Simulation summary

At the r2SCAN+rVV10 level, cubic Cr2ZnTe4 (Fd-3m) (at 600 K) shows a cubic-to-harmonic force ratio in percent at classical thermal displacements of 26, a percent 4-phonon contribution to τ⁻¹ of heat-carrying phonons of 12 and a coherence contribution to lattice thermal conductivity in percent of 4.
At the r2SCAN meta-GGA level, rhombohedral ZrAg2TeO6 (R-3) (at 300 K) shows a cubic-to-harmonic force ratio in percent at classical thermal displacements of 15, a percent 4-phonon contribution to τ⁻¹ of heat-carrying phonons of 18 and a coherence contribution to lattice thermal conductivity in percent of 10.
According to r2SCAN meta-GGA, BaSi6ON8 (Imm2) (at 300 K) has a cubic-to-harmonic force ratio in percent at classical thermal displacements of 11, a percent 4-phonon contribution to τ⁻¹ of heat-carrying phonons of 10 and a coherence contribution to lattice thermal conductivity in percent of 2.
According to r2SCAN meta-GGA, orthorhombic Sr3SiP4 (Pnma) (at 300 K) has a cubic-to-harmonic force ratio in percent at classical thermal displacements of 20, a percent 4-phonon contribution to τ⁻¹ of heat-carrying phonons of 5 and a coherence contribution to lattice thermal conductivity in percent of 10.